DFT results

Task: estimate the DD-r2SCAN result for the point defect C_O in monoclinic hafnium oxide (O sublattice position coordinated by 3 Hf atoms, mean separation 2.08 Å, total spin magnetization 1 μB (charge state +3), 0 μB (charge state +2)) (remark: it has rearranged away from the named sites; one charge is never the lowest (negative U); the spin is unsure).
Answer: (+3/+2) triple donor level above the valence band 3.50 eV and (+3/+2) triple donor level below the conduction band 3.08 eV

Q: What does DD-RSH-CAM give for the point defect Nb_C in 4H-silicon carbide (at the 2a Wyckoff position with 4 Si nearest neighbours, average distance 1.89 Å) (remark: less sure for a partly filled d or f shell)?
A: The (+3/+2) triple donor level above the valence band is 0.41 eV, the (+3/+2) triple donor level below the conduction band is 2.93 eV, the (+2/+1) double donor level above the valence band is 1.43 eV and the (+2/+1) double donor level below the conduction band is 1.90 eV.